DFT results

Q: What does r²SCAN-L give for Ti3NbCoAl5 [P4mm] (-2% uniaxial strain along [001])?
A: The theoretical band-gap energy is 0.00 eV.

Q: What does HSE06 hybrid DFT give for NpSi3 [P4/mmm] (+1.6% biaxial strain in the (001) plane)?
A: The theoretical band-gap energy is 0.00 eV.

Q: What does r2SCAN meta-GGA give for MoCo2NiSi5 [Cm] (+1% uniaxial strain along [001])?
A: The volume per atom is 13.2 A^3/atom.

Task: estimate the BLYP result for Fe3PdPtNi7 [Pmmm] (remark: doubtful: it includes the strain energy of another functional's geometry).
Answer: ΔHf -0.06 eV atom⁻¹

Q: What does r2SCAN meta-GGA give for Zr2WRu3Si3 [Amm2] (-1.5% biaxial strain in the (001) plane)?
A: The unit-cell parameter a is 3.677 Å, the lattice constant b is 10.81 Å, the unit-cell parameter c is 6.759 Å, the density ρ is 9.317 g/cm3, the mean nearest-neighbour (NN) spacing is 2.518 Å and the minimum first-shell distance around Si is 2.371 Å.

Task: estimate the evGW0@PBEsol result for ZnHF [Pmn2_1] (on the lattice of MgHF).
Answer: theoretical lowest direct bandgap 4.787 eV and median energy of optical excitations 8.407 eV

Task: estimate the SevenNet-0+D3(BJ) (machine-learned potential) result for Ca3PClBr2 [P4/mmm] (remark: without LO-TO splitting).
Answer: maximum zone-center phonon frequency (no LO-TO splitting) 256 cm^-1

Task: estimate the HSE12 result for Pd6AgAl2 [Fmmm] (on the lattice of Pd6CuAl2).
Answer: theoretical band-gap energy 0.00 eV

Task: estimate the r2SCAN meta-GGA result for Ga3Al2N2As3 [Cm].
Answer: volume per atom 17.2 A^3/atom

Task: estimate the DFT (PBEsol) result for Ag2PtI3Br [Amm2].
Answer: volume per atom 29.2 A^3/atom

Q: What does DFT (PBEsol) give for Ti3VC2N2 [R-3m]?
A: The density of states within about 0.2 eV of the Fermi energy is 0.394 states/eV per atom.

Task: estimate the HSE06 hybrid DFT result for Nb4Ir4Ga2BiSb [I-4] (+2.25% shear strain between [110] and [001]).
Answer: theoretical band-gap energy 1.03 eV